- the reaction CH2C(C)CH2* → CH2C(C)CH* + H* on Al-terminated RuAl(100) precovered with 1.9 tmm per nm², 1.07 nm² cell, tmm: trimethylenemethane: harmonic transition-state theory on RPBE//rev-vdW-DF2 log10 kf(200 °C) in s⁻¹ -5.4, log10 kf(300 °C) in s⁻¹ -2.2, log10 kf(400 °C) in s⁻¹ 0.1, base-10 logarithm of the per-site reverse rate constant in s⁻¹ at 300 °C and unit coverages 9.4
- Pca2_1 HfO2 (101) slab in vacuum (8 cation layers), polar axis ∥ c, HCl coverage of 3 per 36 Å² cell on each face, face signs from as-cut P: r²SCAN+rVV10 (remark: not checked against measurements; the film left that phase as it relaxed, and what it became depends on the search; sensitive to the arrangement of H) vacuum level on the side the polarization points toward minus that on the opposite side -0.29 eV
- MgO(111) after surface hydroxylation, with 13.1 OH/nm² in bridging positions, C atom (in C6H6N; bonded to N and 2 C) of the adsorbed product of the step OH* + aniline → NHPh* + H2O, areal coverage of 1.09 per square nanometer: r²SCAN ΔSCF on r²SCAN+rVV10 geometries (remark: the product may have lower forms) C 1s BE (vs. E_vac of the adsorbate-free surface, one-point calibration to experiment) 288.41 eV
- IGZO [P2/m, monoclinic], nitrogen-for-oxygen substitution neighboring a nitrogen-for-oxygen substitution (NO–NO), ordered cations, ground-state configuration in each charge state: HSE06 hybrid DFT (remark: the pair may not be bound; not checked against measurements) ΔEf (q = -2, EF = E_VBM) at a hydrostatic volume change ΔV/V0 = -1.5% 34 meV, ΔEf (q = -2, EF = E_VBM) at a hydrostatic volume change ΔV/V0 = +1.5% -40 meV, strain-induced shift in formation energy under -2% in-plane biaxial strain on (001), q = -2, EF = E_VBM 304 meV, strain-induced shift in formation energy under +2% in-plane biaxial strain on (001), q = -2, EF = E_VBM -316 meV, change in defect formation energy at -1% strain under uniaxial stress along [100], charge state -2, Fermi level at the VBM 47 meV, change in defect formation energy at +1% strain under uniaxial stress along [100], charge state -2, Fermi level at the VBM -48 meV
- bare NiAl(110) surface, surface Ni atom (bonded to 6 Al and 4 Ni, and to Si of the adsorbate; 0.1 Å below the adsorbate-free surface's top heavy atom) beside reacted SiCl4 (split into Cl3Si (on Al and Ni) and Cl (on Al and Ni)), areal coverage of 1.08 per square nanometer: PBEsol ΔSCF on r²SCAN+rVV10 geometries (remark: its lab check passed, but had no case like this; other products may be lower) Ni 2p3/2 core-level binding energy relative to EF (calibrated against one experimental peak) 853.45 eV, EB(Ni 2p3/2) − EB(substrate Ni 2p3/2) 0.57 eV
- OH-terminated amorphous SiO2 (4.1 OH nm⁻²), Si atom (in Cl2HOSi; bonded to O and 2 Cl, and to O of the surface) of the adsorbed product of the step O-SiCl3* + H2O → O-SiCl2(OH)* + HCl (earlier: SiCl4 binds at O-H and loses Cl as HCl), areal coverage of 0.69 per square nanometer: r²SCAN on r²SCAN+rVV10 geometries (remark: one small patch, and a learned potential made the glass; the surface is metastable, as it has a lower form; the product may have lower forms) Bader atomic charge q(Si) in the electronic ground state 3.08 e, final-state Bader charge of Si, including the core-hole charge 2.95 e, change in adsorbate Bader electron population from the ground state to the core-hole state (overestimates electron transfer) 0.23
- Ge-centred dangling bond with Si₂Ge back-bonds near the SiO2/Si0.25Ge0.75(001) interface with Si0.25Ge0.75 at its own relaxed lattice constant, 0.9 Å into the Si0.25Ge0.75 from interface 1, total charge +1, reaction: Ge-H + H in a bond of the channel → bare Ge + H2: HISS (remark: one path at one site in one model; the same calculation in HSE06 missed its lab check) ΔE‡ (forward) 1.39 eV, activation energy for the reverse reaction, Ea,r 0.63 eV, total-energy change from initial to final state 0.76 eV
- shorted metal-ferroelectric-metal structure of Pca2_1 Hf0.5Zr0.5O2(001) with Mo(110) as top and bottom electrodes, thickness 8 cation layers, ordered alloy, bcc-Mo strained to the film's in-plane lattice, single domain, abrupt interfaces, cubic fluorite as the polarization reference, top interface enriched by 1/2 F per outermost cation, polarization pointing down: TASK on r²SCAN+rVV10 geometries (remark: not checked against measurements) out-of-plane electric field E_film (negative if opposed to the polarization P) 0.7 MV/cm
- CHOH(ads) on IrAl(110) with Al/Ir termination: optB88-vdW//rev-vdW-DF2 (remark: the same calculation in rev-vdW-DF2 missed its lab check) ΔEf (vs. CH4(g), H2O(g), H2(g)) 1.08 eV
- palladium monosilicide [Pnma, orthorhombic], silicon-on-palladium antisite (SiPd): r²SCAN + dilute-defect thermodynamics (remark: not checked against measurements) Arrhenius formation energy at 300 °C at exact stoichiometry 1.45 eV, effective formation energy at 300 °C with 0.2 at.% excess Pd 3.07 eV, effective formation energy at 300 °C with 0.2 at.% excess Si -0.01 eV
- gas-phase reaction MoO2F2 → MoOF2 + O: ωB97M-V//PBE0-D3(BJ) in PySCF (remark: not checked against measurements) ΔH_rxn at 298 K 596.6 kJ/mol
- Si3N4 in non-crystalline form, reaction Si-N + H2S → Si-SH + H-N of one molecule with one Si-N bond, representative scissile bond of 1.74 Å, attacked Si center 4-fold coordinated by N, departing N 3-fold by Si, angled 109° and 130° from that bond: transition-state theory on r²SCAN+rVV10 (remark: not checked against measurements; a learned potential made the glass; other bonds change too; may be several orders of magnitude too high; includes the molecule's move from another atom, where it may react more easily; the attacked bond doesn't fully break; no tunnelling or back reaction) log10(k/s⁻¹) at 25 °C, with the molecule already next to the bond 0.0
- cleavage of the Si–O bond by aqueous F⁻ in the Si(OH)3-OSiF3 cluster model of SiO2, 1 M etchant, 3 more waters treated explicitly, associative channel: PBE0-D3(BJ)/SMD//B3LYP-D4 (remark: this method missed its lab check; the change with temperature is unreliable) per-bond log10 TST rate (rate in s⁻¹) for 1 M etchant at T = 80 °C 6.6
- O at the (10-11)[1-210] symmetric tilt grain boundary in hcp Ru, interstitial solute, 2.53×10¹⁴ atoms/cm²: PBEsol + Landauer transport (remark: the same calculation in r2SCAN missed its lab check on pure metals' clean boundaries; may not be converged) excess specific resistance relative to the clean boundary 0.234 fΩ m², ASR (area-specific resistance) 0.518 fΩ m², electron reflection coefficient R (mean) 45.6 %, Landauer conductance per unit area 0.8803 ×10¹⁵ S/m²
- gaseous WO2(NH2), name: amidodioxotungsten: binary-encounter-Bethe (BEB) theory on Hartree-Fock orbitals with an ωB97M-V threshold (remark: not checked against measurements; Hartree-Fock's electronic state may differ from DFT's) total electron-impact ionization cross section Q_ion(70 eV) 8.78 Å², total electron-impact ionization cross section Q_ion(100 eV) 8.92 Å², total electron-impact ionization cross section Q_ion(200 eV) 7.57 Å², total electron-impact ionization cross section Q_ion(500 eV) 4.70 Å², total electron-impact ionization cross section Q_ion(1000 eV) 2.91 Å²
- β-Ga2O3 [C2/m], interstitial O next to interstitial O, charge +1, spin 1/2, about C1 symmetry, nucleus: Ga with 6 O at 1.91 to 2.04 Å, 2.02 Å from the atom with the most spin: HSE06 hybrid DFT (remark: this charge is never the stable one; the isotropic part lacks core polarization) gallium-69 hyperfine parameter along the principal axis of weakest coupling -28.6 MHz, ⁶⁹Ga principal hyperfine coupling constant (second largest in magnitude) -33.1 MHz, ⁶⁹Ga principal hyperfine coupling constant (largest in magnitude) -33.7 MHz
- SiBr3I* on tetragonal MoSi2(110) (Mo/Si termination): rev-vdW-DF2 (remark: this method missed its lab check on binding energies) harmonic-oscillator adsorption free energy at 10 Pa, 200 °C -1.43 eV, harmonic-oscillator adsorption free energy at 10 Pa, 300 °C -1.17 eV, harmonic-oscillator adsorption free energy at 10 Pa, 400 °C -0.91 eV
- reaction Pt(acac)* → Pt* + acac* on Si-terminated PtSi(011) (axes b < a < c), acac: acetylacetonate: rev-vdW-DF2 (remark: this method missed its lab check) forward activation barrier from the adsorbed reactant 0.53 eV
- bare (0001)-oriented cobalt surface, O atom (in C8H10O2Ru; bonded to C, and to Co of the surface; one of 2 alike) of the adsorbed product of the step Ru(dmbd)(CO)3 → Ru(dmbd)(CO)2* + CO* (dmbd = 2,3-dimethylbutadiene), areal coverage of 1.19 per square nanometer: r²SCAN on r²SCAN+rVV10 geometries (remark: the product may have lower forms) Bader atomic charge q(O) in the electronic ground state -1.16 e, final-state Bader charge of O, including the core-hole charge -0.77 e, change in adsorbate Bader electron population from the ground state to the core-hole state (overestimates electron transfer) 0.88
- aqueous [Bi(NH3)2(H2O)6]³⁺, dodecahedral, singlet: ωB97M-V/SMD//B3LYP-D4 with 12 explicit outer waters total outer-water charge (IAO) 0.67 e
- a stack of α-In2Se3-type In2S3 (fourfold side down), α-In2Se3-type In2S3 (fourfold side up) and α-In2Se3-type In2S3 (fourfold side up) (bottom to top) in AbBcA BaCcB CbAaC stacking, sites lettered from the bottom, anions in capitals: rev-vdW-DF2 (remark: not checked against measurements; rough, as the gap is nearly or fully closed; a negative gap means that bands overlap) computed bandgap energy -0.05 eV
- dissociation of Al(acac)(CH3)2* into Al(CH3)2* and acac* on Al/Sc-terminated Al3Sc(111), acac: acetylacetonate: optB88-vdW//rev-vdW-DF2 (remark: this method puts whole depositions too far uphill) energy of reaction with all species adsorbed separately 0.12 eV
- gaseous TiHF, name: fluorohydridotitanium: PBE0-D3(BJ)//ωB97X-D3(BJ) (remark: the singlet is spin-contaminated, so the true gap is probably about twice this) S–T gap E_singlet − E_triplet (without ZPVE) 0.40 eV
- reaction AlH(N(CH3)3)* → AlH* + N(CH3)3* on Al-terminated γ-TiAl(110): RPBE//rev-vdW-DF2 (remark: this method puts whole depositions too far uphill) energy of reaction with all species adsorbed separately -0.21 eV
- strontium titanate [Pm-3m, cubic], cubic perovskite-type, shear loading on the (001)[110] system, other σij = 0: r2SCAN meta-GGA (remark: this method missed its lab check; in r2SCAN the structure is unstable, or nearly so, even before it's strained; earlier instabilities weren't tested) ideal shear strength (ISS) taken as the first peak in true stress 32.7 GPa
- the gas-phase reaction ZnBr2 + HF → ZnFBr + HBr: ωB97M-V//PBE0-D3(BJ) (remark: not checked against measurements; the saddle lies below the separated products; the barrier from the reactants' complex may be much higher) ΔH‡ (298 K), one step, relative to separated reactants 47.2 kJ/mol, single-step Gibbs energy of the transition state relative to separated reactants at 298 K and 1 bar 81 kJ/mol, single-step Gibbs energy of the transition state relative to separated reactants at 500 K and 1 bar 105 kJ/mol, single-step Gibbs energy of the transition state relative to separated reactants at 700 K and 1 bar 128 kJ/mol
- NbReSi [Ima2], r2SCAN structure, axes c < a < b: LAK ⟨vF⟩ 2.57 ×10⁵ m/s
- gas-phase reaction Zr(NCO)(OMe)3 → Zr(OMe)3 + NCO: ωB97M(2)//PBE0-D3(BJ) (remark: not checked against measurements) ΔH_diss(298 K) of the bond 508.6 kJ/mol
- aqueous conversion of [Zr(C2H2O3)(OH)2(H2O)3] (distorted pentagonal bipyramidal, singlet, ligand bound by 1 alcohol O and 1 carboxyl O) to [Zr(C2H2O3)(OH)2(H2O)2] (octahedral, singlet, ligand bound by 1 alcohol O and 1 carboxyl O), balanced by liquid water; ligand, in any protonation state: glycolate: LC-ωPBE-D3(BJ)/SMD//B3LYP-D4 with no outer waters (remark: not checked against measurements) standard Gibbs energy change at 25 °C -15.4 kJ/mol
- adsorbate-free Si(001)-(2x1), band of the Si-H stretch of SiH bonded to three Si (one mode per cell) at the reacting site after the step Si2H6(g) → Si2H5* + H* (at the two atoms of one dimer (bare Si and bare Si)), 2.4 nm² surface cell: rev-vdW-DF2 (remark: the product may have lower forms) band position (harmonic approximation) 2073 cm⁻¹
- loss of one F atom from adsorbed SiClF2 to the surface, forming SiClF* and F*, on Si-terminated TiSi2 (C54) (111): rev-vdW-DF2 (remark: this method missed its lab check) forward activation barrier from the adsorbed reactant 0.44 eV
- bare (110)-oriented molybdenum surface, C atom (bonded to H, 2 C and Hf; C-C 1.41 to 1.42 Å, C-Hf 2.53 Å; one of 5 alike) of intact adsorbed HfCp2Me2, areal coverage of 0.89 per square nanometer: PBEsol ΔSCF on r²SCAN+rVV10 geometries (remark: its lab check passed, but had no case like this; partly dissociated, with a bond stretched by over 18%; at best metastable, as a reacted form is lower) C 1s core-level binding energy relative to EF (calibrated against one experimental peak) 284.99 eV